{"formula": "tetragonal FeBi2", "sg": "I4/mcm, #140", "case": "++−− spin pattern", "xc": "rev-vdW-DF2", "density of states within about 0.4 eV of the Fermi level [states/eV per atom]": 1.067, "largest spin moment on one atom [μB]": 2.269}
{"formula": "trigonal Pb6Se5Te", "sg": "P-3m1, #164", "xc": "vdW-DF-cx", "remark": "doubtful", "electron effective mass [m_e]": 0.13}
{"formula": "triclinic Zn2Sn2HgTe5", "sg": "P1, #1", "xc": "GGA-PBEsol", "formation energy [eV/atom]": -0.19}
{"formula": "rhombohedral magnesium oxide", "sg": "R3m, #160", "xc": "r²SCAN", "density [g/cm³]": 2.836, "mean distance to the nearest neighbour [Å]": 1.970, "lattice constant a [Å]": 3.252, "mean distance from the Mg site to its 4 nearest neighbours [Å]": 1.972, "experiment": "MgO (magnesia, Fm-3m): density = 3.58 g/cm³"}
{"formula": "Sn2Si5C4Ge3", "sg": "R3m", "case": "at 0.5 GPa", "xc": "LDA", "density of states within about 0.4 eV of the Fermi level [states/eV per atom]": 0.190}
{"formula": "Na2ZnSnSe4", "sg": "I-42m", "case": "I-42m order with 33% unlike pairs", "xc": "r²SCAN", "formation energy [eV/atom]": -0.82}
{"formula": "orthorhombic GeSi4C", "sg": "Imm2, #44", "case": "ε = +2.4% along [010], all other strain components zero", "xc": "r²SCAN", "mean distance to the nearest neighbour [Å]": 2.088, "shortest distance from Si to its first shell of neighbours [Å]": 1.914, "longest distance from Si to its first shell of neighbours [Å]": 2.429}
{"formula": "orthorhombic BaNa2GeSSe3", "sg": "Cmm2, #35", "xc": "PET-OMAD-S (machine-learned potential)", "bulk modulus [GPa]": 24}
{"formula": "rhombohedral InB6As7", "sg": "R3, #146", "xc": "GGA-PBEsol", "electron effective mass [m_e]": 0.33}
{"formula": "orthorhombic CdHg3Te4", "sg": "Pmn2_1, #31", "case": "biaxially strained by -2.25% in the (001) plane, cell otherwise fixed", "xc": "r²SCAN", "energy relative to the unstrained cell [meV/atom]": 11.21, "mean in-plane stress, positive in tension [GPa]": -2.284}
{"formula": "orthorhombic CoNi6Cu5", "sg": "Immm, #71", "xc": "r²SCAN", "density of states within about 0.4 eV of the Fermi level [states/eV per atom]": 0.926, "spin polarisation near the Fermi level [%]": -61.50, "largest spin moment on one atom [μB]": 2.162}
{"formula": "tetragonal CoRu3Cu4", "sg": "P4mm, #99", "xc": "HSE", "remark": "doubtful: it includes the strain energy of another functional's geometry", "formation energy [eV/atom]": 0.30}
{"formula": "Cu2In2SnSb", "sg": "R3m", "xc": "r2SCAN+rVV10", "formation energy [eV/atom]": 0.00}
{"formula": "cubic Be4FeSi", "sg": "F-43m, #216", "xc": "RPA@r2SCAN", "formation energy [eV/atom]": -0.20}
{"formula": "Cu3Nb2S8", "sg": "P-3m1", "case": "on the lattice of Pd3Nb2S8", "xc": "HSE06+D3(BJ)", "magnetic moment [μB/atom]": 0.23}
{"formula": "NbFe6Ir", "sg": "P4/mmm", "xc": "OFR2", "magnetic moment [μB/atom]": 1.74}
{"formula": "rhombohedral zinc gallium selenide", "sg": "R3m, #160", "xc": "r2SCAN+D3(BJ)", "volume [Å³/atom]": 23.0}
{"formula": "tetragonal Ni3Au2Zn3", "sg": "P-4m2, #115", "case": "[001] axis strained uniaxially by +0.75%", "xc": "CHGNet 0.3.0 (machine-learned potential)", "volume [Å³/atom]": 13.9}
{"formula": "trigonal LiGeBiTe3", "sg": "P3m1, #156", "xc": "r²SCAN", "electron effective mass [m_e]": 0.24}
{"formula": "rhombohedral Cd2Hg3S5", "sg": "R3m, #160", "xc": "PET-MAD-S 1.6+D3(BJ) (machine-learned potential)", "formation energy [eV/atom]": -0.50}
{"formula": "rhombohedral Rb5LiSbAs", "sg": "R3m, #160", "xc": "HSE", "volume [Å³/atom]": 39.7}
{"formula": "tetragonal RbBe4As3", "sg": "P4/mmm, #123", "xc": "PET-OMAD-S (machine-learned potential)", "remark": "without LO-TO splitting", "highest zone-center phonon [cm-1]": 543}
{"formula": "ZrMoSe2Te2", "sg": "P-3m1", "xc": "r2SCAN+rVV10", "density [g/cm³]": 6.668, "mean distance to the nearest neighbour [Å]": 2.729, "lattice constant a [Å]": 3.660, "lattice constant c [Å]": 12.89, "mean distance from the Mo site to its 6 nearest neighbours [Å]": 2.596}
{"formula": "monoclinic TiWPd2Si2", "sg": "P2_1/m, #11", "xc": "r²SCAN", "formation energy [eV/atom]": -0.54}